{"compound": "Y3Cu4Si4", "space_group": "Immm", "method": "MS-B86bl", "density of states within about 0.4 eV of the Fermi level [states/eV per atom]": 0.232}
{"compound": "MgTi2Pd4Zn", "space_group": "R-3m", "method": "r2SCAN meta-GGA", "density of states within about 0.4 eV of the Fermi level [states/eV per atom]": 0.772}
{"compound": "Si2CGe", "space_group": "Pmc2_1", "system": "Pb on the Si site (PbSi) (site 1 of 4), 1 of 16 replaced", "method": "r2SCAN+SOC", "remark": "doubtful: the cell, or its vacuum, may be too small for this result", "density of states within about 0.4 eV of the Fermi level [states/eV per atom]": 0.103}
{"compound": "Hf2As", "space_group": "I4/mmm", "method": "r2SCAN meta-GGA", "density of states within about 0.4 eV of the Fermi level [states/eV per atom]": 0.490}
{"compound": "antiperovskite Co3CuN", "system": "C on the N site (CN), 1 of 8 replaced", "method": "DFT (PBEsol)", "density of states within about 0.4 eV of the Fermi level [states/eV per atom]": 1.112, "spin polarisation near the Fermi level [%]": -51.12, "net spin moment of the cell [μB]": 30.34, "largest spin moment on one atom [μB]": 1.282}
{"compound": "Ru5Rh2Al7", "space_group": "P2/m", "system": "Cu on the Rh site (CuRh), 1 of 4 replaced", "method": "r2SCAN meta-GGA", "density of states within about 0.4 eV of the Fermi level [states/eV per atom]": 0.520}
{"compound": "Ta2CrFe3", "space_group": "R-3m", "system": "neutral Ta-on-Cr antisite (TaCr), supercell size: 24 atoms", "method": "HSE06 hybrid DFT", "density of states within about 0.4 eV of the Fermi level [states/eV per atom]": 0.406, "spin polarisation near the Fermi level [%]": 42.06, "net spin moment of the cell [μB]": 31.91, "largest spin moment on one atom [μB]": 2.857}
{"compound": "Ta5Mo4", "space_group": "P-3m1", "method": "HSE06 hybrid DFT", "density of states within about 0.4 eV of the Fermi level [states/eV per atom]": 0.681}
{"compound": "WMoCuAl9", "space_group": "P312", "system": "neutral Al vacancy defect (VAl) (site 1 of 4), supercell size: 36 atoms", "method": "r2SCAN meta-GGA", "density of states within about 0.4 eV of the Fermi level [states/eV per atom]": 0.457}
{"compound": "La5Pb3Sb", "space_group": "P63/mcm", "system": "neutral Pb vacancy, 36-atom cell", "method": "r2SCAN meta-GGA", "density of states within about 0.4 eV of the Fermi level [states/eV per atom]": 0.786}
{"compound": "NaOsO3", "space_group": "Pnma", "system": "(100) face, 5.4 Å slab", "method": "r2SCAN meta-GGA", "density of states within about 0.4 eV of the Fermi level [states/eV per atom]": 0.593}
{"compound": "ScPd6Sb", "space_group": "P4/mmm", "system": "Ga on the Sb site (GaSb), 1 of 4 replaced", "method": "DFT (PBEsol)", "density of states within about 0.4 eV of the Fermi level [states/eV per atom]": 0.469}
{"compound": "Sc4BiTe2Se", "space_group": "P2/m", "system": "neutral Te vacancy defect (VTe) (site 1 of 2), supercell size: 32 atoms", "method": "r2SCAN+SOC", "density of states within about 0.4 eV of the Fermi level [states/eV per atom]": 0.607}
{"compound": "CaMnIn4S8", "space_group": "R3m", "method": "HSE06 hybrid DFT", "remark": "not the ground state", "density of states within about 0.4 eV of the Fermi level [states/eV per atom]": 0.015, "largest spin moment on one atom [μB]": 4.555}
{"compound": "Mg4Pd3In", "space_group": "P4/mmm", "system": "Sn on the Mg site (SnMg), 1 of 16 replaced", "method": "DFT (PBEsol)", "density of states within about 0.4 eV of the Fermi level [states/eV per atom]": 0.335}
{"compound": "VB3", "space_group": "C2/m", "system": "neutral B vacancy defect (Va_B) (3-fold site), supercell size: 24 atoms", "method": "HSE06 hybrid DFT", "density of states within about 0.4 eV of the Fermi level [states/eV per atom]": 0.202}